MoNi2Si3 in Pmc21, neutral Ni-on-Si antisite (9-fold site), 24-atom cell, from the pure elements / r²SCAN / formation energy E_f: 2.5 eV
trigonal Cl6 In1 Ni1 Rb1 in P312, #149, neutral native Cl interstitial (Cl_i), 27-atom supercell, referenced to the pure elements / r²SCAN+rVV10 (remark: doubtful: it includes the strain energy of another functional's geometry) / formation energy E_f: 0.8 eV
YFe2Ge2 in I4/mmm, (100) surface, 3.9 Å film / PBEsol / E_surf: 1.8 J/m²
tetragonal Ge7 Sn5 in P-4m2, #115 / vdW-DF3-opt1 / mean density of states in a window of roughly ±0.4 eV centred on E_F: 0.115 states/eV per atom
Na4MgSi2Se6 in C2, neutral Se-on-Na antisite (site 1 of 4), 26-atom cell / r²SCAN / average outward relaxation of the first-neighbor shell around the defect: -0.016 Å / maximum host-atom displacement: 0.367 Å
Mg2LaAs2 in P-3m1, (10-11) surface, 10.0 Å film / LDA / mean density of states in a window of roughly ±0.2 eV centred on E_F: 0.471 states/eV per atom
cubic Mo3 Ta1(110) surface in Fm-3m, #225, thickness t = 6.7 Å / r²SCAN / mean NN distance: 2.693 Å / slab thickness d between the centres of the outermost atoms: 4.475 Å / shortest interatomic distance: 2.659 Å
ZrPd6In in P4/mmm / r²SCAN / a-axis lattice constant: 4.006 Å / c: 8.004 Å
monoclinic Li3 Ni2 O6 Sb1(010) surface in C2/m, #12, thickness t = 4.5 Å / HISS / conduction band minimum below the vacuum level: 2.3 eV
C-type Sc2O3, Ca at the Sc position (Ca_Sc) (site 1 of 2), substituted fraction x = 1/16 / LDA (remark: doubtful: it includes the strain energy of another functional's geometry) / substitutional energy: 4.1 eV
hexagonal Al1 Si1 Y1 in P-62m, #189 / r²SCAN / enthalpy of formation: -0.6 eV/atom
monoclinic Cd4 S4 Se1 Zn1 in Cm, #8, neutral Se antisite on the Cd site (Se_Cd) (site 3 of 4), 30-atom supercell, referenced to the pure elements / HSE06 (remark: doubtful: it includes the strain energy of another functional's geometry) / formation energy E_f: 3.4 eV